Computed values

## a-InGaZnO$_{4}$ cooled at a rate of 3 × 10¹² K/s, O atom (bonded to 1 In, 1 Ga and 1 Zn; 2.71 Å from the defect) at an O vacancy holding one H (charge -1; as H on metal; the missing O was bonded to 1 In and 2 Ga; nearest metals Ga at 1.6 Å, In at 1.6 Å, Ga at 2.2 Å, In at 3.1 Å and Ga at 3.6 Å)
DFT-r2SCAN results
remark: such values missed their lab check; a learned potential made the glass; metals trap two of the electrons, and in HSE06 such forms are almost never as stable as charge +1
oxygen-17 quadrupolar coupling C_Q: 4.31 MHz
η$_{Q}$: 0.26